R-Nb₂O₅, uniaxial ε_[010] = +1.5%, ε⊥ = 0 | HSE06@PBE | calculated bandgap energy: 4.01 eV; vs expt.: unstrained Nb2O5 (phase not stated): band gap = 3.41 eV